crystal  symmetry  functional  result
MnTlLiBr6  No. 149  r²SCAN+U+rVV10  largest spin magnetic moment in an atom-centered sphere 4.51 μ_B
Mn2MoV3  No. 123  r2SCAN meta-GGA  Mn quadrupolar coupling constant CQ (absolute value) 13.1 MHz; maximum manganese nuclear quadrupole resonance (NQR) frequency 3.92 MHz
NiCoLa2C  No. 123  r2SCAN meta-GGA  La 5d PDOS at EF (states/eV/La atom) 0.46; La 4f PDOS at EF (states/eV/La atom) 0.043; Co 3d PDOS at EF (states/eV/Co atom) 0.51; Ni 3d PDOS at EF (states/eV/Ni atom) 0.41; C 2p PDOS at EF (states/eV/C atom) 0.076
VNbCAs  No. 164  r2SCAN meta-GGA  principal EFG component Vzz at the Nb site 1.74 ×10²¹ V/m²; Nb-site field-gradient asymmetry parameter 0.00; Nb quadrupolar coupling constant CQ (absolute value) 13.4 MHz; maximum niobium nuclear quadrupole resonance (NQR) frequency 2.24 MHz; principal EFG component Vzz at the V site 1.43 ×10²¹ V/m²; V-site field-gradient asymmetry parameter 0.00
Mn9Ta2Sc  No. 166  r2SCAN meta-GGA  Bader partial charge averaged over Sc sites 1.56 e; Bader partial charge averaged over Ta sites 0.62 e; Bader partial charge averaged over Mn sites -0.31 e
BaN2H6Se2  No. 2  r²SCAN+rVV10  E_f -0.70 eV/atom
ErNiIn  P-62m  r2SCAN meta-GGA  unscreened intraband plasma energy 3.88 eV; minimum principal-axis bare plasma energy ħω_p,min 3.12 eV; first (lowest) plasmon energy 14.03 eV; solar absorptance of an opaque sample 43 %; T_vis of a 10 nm film 23 %; hyperbolic window width 0.00 eV
AgAl2O7B2  No. 5  HSE06 hybrid DFT  largest magnitude of the magnetisation integrated over one Ag-centred atomic sphere 0.55 μ_B; largest magnitude of the magnetisation integrated over one O-centred atomic sphere 0.10 μ_B
Al2Zn15Sr2  No. 166  r2SCAN meta-GGA  smallest zinc–zinc separation d_min 2.59 angstrom; smallest aluminum–aluminum separation d_min 2.61 angstrom; first-neighbor distance r(Sr–Al) 3.20 angstrom
Au3Ba  No. 166  r2SCAN meta-GGA  E_f -0.60 eV/atom
Hg3RbF9  No. 191  r2SCAN meta-GGA  interband part of Im ε(ω) at a photon energy of 3 eV 0.84; interband part of Im ε(ω) at a photon energy of 5 eV 1.6
GaZnMo4C2  No. 187  r2SCAN meta-GGA  absorptive part ε2 of the interband dielectric function averaged from 800 to 2500 nm 29